DFT results

Crystal & Symmetry & System & Functional & Remark & Result \\
\hline
Dy6OsO12 & R-3 & (0001) surface & HSE06, as a correction to r²SCAN+rVV10 & 4f levels left out & ionisation energy by HSE06 5.76 eV; electron affinity by HSE06 4.41 eV \\
Mg$_2$Ti$_3$Se$_8$(100) surface & No. 198 & - & r²SCAN & - & surface energy 0.23 J/m² \\
wurtzite-derived zinc silicon nitride & - & Ag interstitial & the study of a defect (r²SCAN, against HSE06's band edges) & - & defect's formation energy in mid-gap, under the growth that favours it 6.64 eV; mid-gap cost of interstitial Ag from its element 6.64 eV \\
ordered BeGe$_{0.5}$Si$_{3.5}$O$_9$ & No. 1 & carriers: electrons & HSE06 with spin-orbit coupling where it matters, over all directions & - & electron effective mass 0.62 electron masses \\
KLa16Au24Al7 & Cm & - & r²SCAN & - & magnetic moment 0.00 μB per atom \\
Rb₂PaTaO₆ & Fm3̄m & - & r²SCAN & - & calculated band gap 3.47 eV \\
CuBS2 & Pna21 & - & a fit to the RPA's screening (on r²SCAN's bands) & - & inverse range of the screening 1.38 Å⁻¹ \\
Ca$_3$SiO & No. 62 & La substitutional on Ca & a hydrogen-like model (on r²SCAN+rVV10's band mass) & a hydrogen-like estimate & La's donor level below the conduction-band bottom 0.00 eV; defect's deepest level, from the nearer band edge 0.00 eV \\
Si$_2$Te$_3$I$_2$ & No. 81 & - & r²SCAN+D4 & - & formation energy -0.17 eV per atom \\
orthorhombic BiSbSe$_3$ & - & - & r²SCAN+D4 & - & density 6.66 g/cm³; energy above competing phases 6 meV/atom \\
Re$_5$Al$_8$ & No. 139 & - & r²SCAN & - & density 10.26 g/cm³; cohesive energy 5.42 eV/atom; states at Fermi level 0.537 per eV per atom \\
Ca$_8$PbSn$_3$O$_{16}$ & No. 10 & - & r²SCAN & - & volume 13.2 Å³ per atom \\
La$_6$Ac$_2$O$_{10}$NF & No. 6 & - & r²SCAN & - & magnetic moment 0.00 μB per atom \\
MgPdTe & No. 216 & - & GGA-PBEsol & - & shear modulus 26 GPa; Young's modulus 72 GPa \\
GaAsO4 & P2/c & neutral O vacancy, O-rich & r²SCAN & - & formation energy 2.82 eV \\
Sr$_2$Sc$_2$O$_5$ & No. 12 & - & r²SCAN+U, at the ground state's structure & - & estimated depth of Ce³⁺'s 5d level below the conduction band 0.52 eV \\